As measured, MgCl2 (R-3m) has a density of 2.4 g/cm³ and a cohesive energy of 1032.4 kJ/mol, or 3.5666 eV per atom (298.15 K, atomisation enthalpy at 298 K). beta-MgCl2 [P-3m1] was studied in r2SCAN+rVV10, where its volumetric mass density equals 2.39 g/cm3, its signed distance to the hull of all other phases (positive above) equals -1063 meV atom⁻¹ and its cohesive energy per atom equals 3.71 eV per atom.
SnHgCa [No. 186] was studied in r2SCAN, where its volumetric mass density equals 7.56 g/cm3, its signed distance to the hull of all other phases (positive above) equals -43 meV atom⁻¹, its cohesive energy per atom equals 2.54 eV per atom and its total density of states (TDOS) at EF equals 0.12 per eV per atom.
Within r2SCAN, Na2BiSbS4 [P2/m] is found to have a volumetric mass density of 4.48 g/cm3, a signed distance to the hull of all other phases (positive above) of 34 meV atom⁻¹ and a cohesive energy per atom of 3.16 eV per atom.
Within r2SCAN, Ba2NF [No. 141] is found to have a volumetric mass density of 5.52 g/cm3 and a cohesive energy per atom of 4.36 eV per atom.
HfCsF5 [No. 35] was studied in r2SCAN, where its volumetric mass density equals 5.65 g/cm3 and its signed distance to the hull of all other phases (positive above) equals 71 meV atom⁻¹.
Experiment gives H2MoO4 (phase not stated) a density of 3.112 g/cm³. Within r2SCAN+rVV10, MoO3·H2O [No. 36] is found to have a volumetric mass density of 3.77 g/cm3, a signed distance to the hull of all other phases (positive above) of 0 meV atom⁻¹ and a cohesive energy per atom of 4.81 eV per atom.
TcReNb2 [No. 225] was studied in r2SCAN, where its volumetric mass density equals 12.09 g/cm3, its signed distance to the hull of all other phases (positive above) equals -2 meV atom⁻¹, its cohesive energy per atom equals 7.06 eV per atom and its total density of states (TDOS) at EF equals 0.28 per eV per atom.
AlZn2Na2As3 [No. 186] was studied in PBE, where its volumetric mass density equals 3.99 g/cm3, its signed distance to the hull of all other phases (positive above) equals 0 meV atom⁻¹ and its cohesive energy per atom equals 2.53 eV per atom.